Simulation summary

gaseous Mo(NtBu)2Cl⁻, singlet, anion of: bis(tert-butylimido)chloromolybdenum by r2SCAN-D4//ωB97X-D3(BJ) → ΔE_elec(triplet − singlet) 0.14 eV
gaseous TiCp(OMe)2⁻, singlet, anion of: (cyclopentadienyl)dimethoxotitanium by ωB97M-V//ωB97X-D3(BJ) (remark: a ground state's spin is unsure; more diffuse functions might bind the anion more; the ion is at best metastable) → ΔE_elec(triplet − singlet) 0.00 eV
gaseous MoMeF4⁺, singlet, cation of: tetrafluoro(methyl)molybdenum by ωB97M-V//ωB97X-D3(BJ) (remark: a ground state's spin is unsure) → ΔE_elec(triplet − singlet) -0.01 eV
gaseous HfCpBr, name: bromo(cyclopentadienyl)hafnium by PBE0-D3(BJ)//ωB97X-D3(BJ) (remark: a ground state's spin is unsure) → ΔE_elec(triplet − singlet) 0.02 eV
gaseous Mo(allyl)3⁺, singlet, cation of: tris(allyl)molybdenum by B2GP-PLYP-D3(BJ)//ωB97X-D3(BJ) (remark: a ground state's spin is unsure) → ΔE_elec(triplet − singlet) 0.30 eV
gaseous Nb(OMe)3, name: trimethoxoniobium by r2SCAN-D4//ωB97X-D3(BJ) → ΔE_elec(triplet − singlet) 0.07 eV
gaseous Zn(NHtBu)⁺, singlet, cation of: (tert-butylamido)zinc by r2SCAN-D4//ωB97X-D3(BJ) (remark: the ion is at best metastable) → ΔE_elec(triplet − singlet) 0.13 eV
gaseous ZrHF2⁻, singlet, anion of: difluorohydridozirconium by r2SCAN-D4//ωB97X-D3(BJ) → ΔE_elec(triplet − singlet) 0.11 eV
gaseous IrOI2⁺, singlet, cation of: diiodooxoiridium by r2SCAN-D4//ωB97X-D3(BJ) (remark: a ground state's spin is unsure) → ΔE_elec(triplet − singlet) 0.04 eV
gaseous Ru(O2CH)3⁻, singlet, anion of: tris(formato)ruthenium by r2SCAN-D4//ωB97X-D3(BJ) → ΔE_elec(triplet − singlet) 0.21 eV
gaseous ScF, name: scandium monofluoride by r2SCAN-D4//ωB97X-D3(BJ) → ΔE_elec(triplet − singlet) 0.00 eV
gaseous Hf(NMe2)⁺, singlet, cation of: (dimethylamido)hafnium by ωB97M-V//ωB97X-D3(BJ) → ΔE_elec(triplet − singlet) 0.65 eV
gaseous RhI3, name: rhodium triiodide by PBE0-D3(BJ)//ωB97X-D3(BJ) (remark: a ground state's spin is unsure) → ΔE_elec(triplet − singlet) 0.11 eV
gaseous MoCl4(NEt2)⁺, singlet, cation of: tetrachloro(diethylamido)molybdenum by ωB97M-V//ωB97X-D3(BJ) (remark: the ion is at best metastable) → ΔE_elec(triplet − singlet) 0.35 eV
gaseous Rh(NH2)(OAc)2, name: bis(acetato)(amido)rhodium by r2SCAN-D4//ωB97X-D3(BJ) → ΔE_elec(triplet − singlet) 0.29 eV
gaseous Ta(NMe2)3, name: tris(dimethylamido)tantalum by ωB97M-V//ωB97X-D3(BJ) → ΔE_elec(triplet − singlet) 0.34 eV
gaseous PBr2⁻, singlet, anion of: phosphorus dibromide by B2GP-PLYP-D3(BJ)//ωB97X-D3(BJ) → ΔE_elec(triplet − singlet) 0.23 eV